Simulation summary

According to HSE06 on r²SCAN geometries, a Zn atom (bonded to 4 O; 2.27 Å from the defect) at an O vacancy (charge +2; the missing O was bonded to 1 In, 1 Ga and 1 Zn; nearest metals Zn at 2.3 Å, In at 2.6 Å, Ga at 2.7 Å, Zn at 3.2 Å and In at 3.4 Å) in amorphous-phase InGaZnO₄ (remark: such values missed their lab check; a learned potential made the glass) has a ⁶⁷Zn quadrupole coupling C_Q (eQV_zz/h) of 33.3 MHz. According to r²SCAN+rVV10, the reaction O-H* + Ru(C6H6)(chd) → O-Ru(chd)(C6H6·H)* (Ru(C6H6)(chd) = (benzene)(1,3-cyclohexadiene)ruthenium) on Cu₂O(100) with 5.6×10¹⁴ cm⁻² bridging OH (copper native oxide model) (1.43 nm² cell) (remark: not checked against measurements) has a reaction energy from the separated reactants to the adsorbed products of 0.14 eV. At the rev-vdW-DF2 level, H-covered CoSi(100) surface with Co/Si termination (atomic H adlayer) (1.17 nm² cell) (remark: not checked against measurements; the surface itself rearranges) shows an E_f per adsorbate at 23.9 nm⁻² (average, referenced to H₂(g)) of -0.01 eV. At the scalar-relativistic r²SCAN level, an isolated pair of neutral P and Bi atoms (lowest electronic state found, spin-unrestricted) shows an expectation value of the S² operator with the atoms 0.3 Å apart of 2.00, an expectation value of the S² operator with the atoms 0.35 Å apart of 2.00, an expectation value of the S² operator with the atoms 0.4 Å apart of 2.01, an expectation value of the S² operator with the atoms 0.45 Å apart of 6.01, an expectation value of the S² operator with the atoms 0.5 Å apart of 2.26 and an expectation value of the S² operator with the atoms 0.6 Å apart of 2.01.